DFT results

## Si: silicon with 2 Cu and 1 H added, and 1 Si removed, in charge state +1, structure 1900c3
DFT-r2SCAN results
ΔE vs. initial structure: -1.61 eV

## HfO2: monoclinic HfO2 with 1 O and 4 H added, in charge state +2, structure d2d606
PBEsol results
ΔE vs. initial structure: -0.09 eV